Computed values

Task: estimate the r2SCAN result for Pd5PtBi2 (space group Pbam, No. 55).
Answer: ε1 at 633 nm -1.4 and dielectric loss factor ε″ at 633 nm wavelength 47

Q: What does r2SCAN give for SrLaC4 (space group C2/m, No. 12)?
A: The ε1 at 633 nm is -0.53 and the dielectric loss factor ε″ at 633 nm wavelength is 0.61.

Q: What does r2SCAN give for Zr6InBi2 (space group P-62m, No. 189)?
A: The ε1 at 633 nm is -5.3 and the dielectric loss factor ε″ at 633 nm wavelength is 19.

Task: estimate the r2SCAN result for TaVMo6 (space group Cmmm, No. 65).
Answer: ε1 at 633 nm -2.8 and dielectric loss factor ε″ at 633 nm wavelength 28